Calculated properties

r²SCAN predicts that Y5Rh2Te in I4/mcm, #140 has a B0 of 64 GPa.
r²SCAN predicts that Ca8CuN2 in C2/m, #12 has a B0 of 32 GPa.
r²SCAN predicts that KBH4 in P42/nmc has a B0 of 16 GPa.
r²SCAN gives ScTi2Ni2 in P4/mbm a B0 of 130 GPa.